DFT results

- gaseous Ge2H4⁺, doublet, cation of: digermene: ωB97X-D3(BJ) R_Ge–H 1.515 angstrom, germanium–germanium distance 2.298 angstrom
- Ge dangling bond (backed by two Si and one Ge) with added H near the interface of SiO2 on relaxed Si0.75Ge0.25(001), 1.4 Å deep in Si<sub>0.75</sub>Ge<sub>0.25</sub>, measured from interface 1: r²SCAN (remark: one site in one model; this method missed its lab check) Ge–H interatomic distance, q = 0 1.518 angstrom, ω<sub>e</sub> of the Ge-H stretch, charge state 0 2184 1/cm, anharmonic Ge–H stretching frequency, charge state 0 2125 1/cm, harmonic Ge-D stretch wavenumber at charge state 0 1556 1/cm, anharmonic ν(Ge-D), q = 0 1525 1/cm